LaMgIn3 (I-4m2, No. 119) | r2SCAN meta-GGA | size of the Mg NMR quadrupolar coupling C_Q 4.99 MHz | highest Mg NQR frequency 1.50 MHz
MgIn2Ga2 (P4/mbm, No. 127) | r2SCAN meta-GGA | R(450 nm) 86 % | R(550 nm) 85 % | R(633 nm) 85 % | R(650 nm) 85 %
ScMnCu4Zn2 (P4/mmm, No. 123) | r2SCAN meta-GGA | 3d orbital population per Zn atom (occupied states) 10 | normalized first moment of the occupied Zn 3d projected density of states about E_F -7.39 eV
YRh4ZnIn2 (P4/mmm, No. 123) | r2SCAN meta-GGA | electric field gradient V_zz at Y 0.80 ×10²¹ V/m² | EFG asymmetry parameter η at the Y site 0.00 | electric field gradient V_zz at Rh -2.09 ×10²¹ V/m² | EFG asymmetry parameter η at the Rh site 0.12 | electric field gradient V_zz at Zn 0.27 ×10²¹ V/m² | EFG asymmetry parameter η at the Zn site 0.00
Co2PtSb6 (P-31m) | r2SCAN meta-GGA | 5p orbital population per Sb atom (occupied states) 3.3 | normalized first moment of the occupied Sb 5p projected density of states about E_F -3.10 eV
Sc2GaVO6 (R3, No. 146) | r2SCAN+U | largest sphere-integrated spin magnetisation 1.51 μ_B
BaAg3F6 (Cmmm, No. 65) | r2SCAN meta-GGA | effective electron mass in the a direction 13 m_0 | electron effective mass along the b axis 18 m_0
ZrCoAl (P-62m, No. 189) | r2SCAN meta-GGA | NN Co–Al separation 2.44 Å | NN Zr–Co separation 2.70 Å
Ir2Zn11 (I-43m, No. 217) | r2SCAN meta-GGA | 5d orbital population per Ir atom (occupied states) 8.6 | normalized first moment of the occupied Ir 5d projected density of states about E_F -2.75 eV | 3d orbital population per Zn atom (occupied states) 10 | normalized first moment of the occupied Zn 3d projected density of states about E_F -7.55 eV
BaPt2ZnIn (I-4m2, No. 119) | r2SCAN meta-GGA | mean Bader charge on barium atoms 1.31 e | mean Bader charge on platinum atoms -1.14 e | mean Bader charge on zinc atoms 0.38 e | mean Bader charge on indium atoms 0.60 e
Y2Pd9Zn (P4/mmm, No. 123) | r2SCAN meta-GGA | maximum ρλ over the transport axes 21.6 ×10⁻¹⁶ Ω m²
Sc4AuGa12 (Im-3m, No. 229) | r2SCAN meta-GGA | N(E_F) including spin-orbit coupling 0.37 per eV per atom
1T-tantalum carbosulfide | r2SCAN+rVV10 | Ta-5d N(E_F) per eV per Ta atom 0.36 | C-2p N(E_F) per eV per C atom 0.11 | S-3p N(E_F) per eV per S atom 0.21
Ra2La2Mn4O11 (Cmmm, No. 65) | r2SCAN+U | electric field gradient V_zz at Ra 15.9 ×10²¹ V/m² | EFG asymmetry parameter η at the Ra site 0.99 | electric field gradient V_zz at La 4.99 ×10²¹ V/m² | EFG asymmetry parameter η at the La site 0.42 | size of the La NMR quadrupolar coupling C_Q 24.9 MHz | highest La NQR frequency 5.24 MHz
CuIn3P2Te2 (P-4m2) | r2SCAN+rVV10 | 3d orbital population per Cu atom (occupied states) 9.8 | VBM-referenced center of mass of the occupied Cu 3d partial DOS -2.20 eV | 5s orbital population per In atom (occupied states) 1.1 | VBM-referenced center of mass of the occupied In 5s partial DOS -6.68 eV | 5p orbital population per In atom (occupied states) 1.7 | 3p orbital population per P atom (occupied states) 3.8
Dy5Si3B (P63/mcm) | r2SCAN meta-GGA | D(E_F) 0.74 per eV per atom
CaCo2B2 (I4/mmm) | r2SCAN meta-GGA | position of the reflectivity dip 460 nm | reflectance at the dip 27 %
CaNiPaS4 (P21/m, No. 11) | r2SCAN meta-GGA | Ca-3d N(E_F) per eV per Ca atom 0.017 | Ni-3d N(E_F) per eV per Ni atom 0.48 | Pa-6d N(E_F) per eV per Pa atom 0.050 | Pa-5f N(E_F) per eV per Pa atom 0.48 | S-3p N(E_F) per eV per S atom 0.12
Ag3Zn2 (C2/m) | r2SCAN meta-GGA | atomic volume 15.9 A^3/atom
Cu2MgSnSe4 (Pmn21) | r2SCAN meta-GGA | dE_g/dP 44.4 meV/GPa | calculated band-gap deformation potential dE_g/d ln V -2.60 eV | calculated derivative of the smallest direct gap with respect to ln V -2.60 eV | modulus of hydrostatic compression 58.6 GPa
YIr3Si2 (P6/mmm, No. 191) | r2SCAN meta-GGA | electric field gradient V_zz at Y 1.55 ×10²¹ V/m² | EFG asymmetry parameter η at the Y site 0.00 | electric field gradient V_zz at Si -3.59 ×10²¹ V/m² | EFG asymmetry parameter η at the Si site 0.00
Ti5InGa4 (P4/mmm, No. 123) | r2SCAN meta-GGA | D(E_F) 0.64 per eV per atom
Lu2ZnSe4 (Fd-3m) | HSE06 hybrid DFT | calculated E_g^dir 1.08 eV | calculated E_gap with SO coupling 0.91 eV | calculated lowest direct energy gap with spin–orbit effects 0.91 eV
WFeRu2 (P4/mmm, No. 123) | r2SCAN meta-GGA | absolute value of the spin moment μ_S at the Fe site (SOC included) 2.66 μ_B